SrLaAl3O7 (Cmm2) by r²SCAN -> ΔHf -3.4 eV/atom
calcium squarate (I4₁/amd) by r²SCAN -> ΔHf -1.2 eV/atom
Ag6GeO4(SeO4) (I41/amd) by r²SCAN -> ΔHf -0.6 eV/atom
MnSnSb₂O₈ (Cmmm) by r²SCAN+U -> ΔHf -1.8 eV/atom
Na3In(PO4)2 (C2/m) by r²SCAN -> ΔHf -2.4 eV/atom
ZnGa₂Se₂S₂ (C2) by r²SCAN -> ΔHf -0.8 eV/atom
LiCo₆P₄ (P-6m2) by r²SCAN -> ΔHf -0.6 eV/atom
xenotime-type holmium orthoarsenate by r²SCAN -> ΔHf -2.7 eV/atom
Ca₃SnH₂ (Cmcm) by r²SCAN -> ΔHf -0.7 eV/atom
huntite-type erbium iron borate (R32) by r²SCAN+U -> ΔHf -2.5 eV/atom
PtSbSe (P2₁3) by r²SCAN -> ΔHf -0.5 eV/atom
Cd5TeS4 (I-4m2) by r²SCAN+rVV10 -> ΔHf -0.7 eV/atom
TlCl₂ (I4₁/a) by r²SCAN+rVV10 -> ΔHf -1.0 eV/atom
BaCa₄Se₅ (C2/m) by r²SCAN+rVV10 -> ΔHf -2.3 eV/atom
wurtz-stannite Li₂CdGeS₄ by r²SCAN -> ΔHf -1.0 eV/atom
Sr₄FeSbO₈ (Cmmm) by r²SCAN+U -> ΔHf -2.7 eV/atom